DFT results

- H3SiNMe2 adsorbed on the clean Ru(10-10) surface, coverage 1.09 per nm², reacted: split into SiC2H6N (on Ru) and 3 × H (on Ru), 3 Si-H bonds opened: rev-vdW-DF2 shortest Si-Ru bond length between adsorbate and surface 2.45 angstrom